Sc2IrO6 [P321, #150] was studied in DFT (r2SCAN), where its maximum atomic magnetic moment μ_max equals 1.14 μB, its μ0M equals 0.00 T and its E(lowest non-FM order) − E(FM) equals -54.3 meV per magnetic atom.